TaIrPtNi [I$\bar{4}$m2] by BEEF-vdW → DOS within ~0.2 eV of E$_F$ 0.738 states/eV per atom, average v$_F$ 3.307 10⁵ m/s
Cu$_2$Al$_3$ [I4/mmm] by r2SCAN → DOS within ~0.2 eV of E$_F$ 0.322 states/eV per atom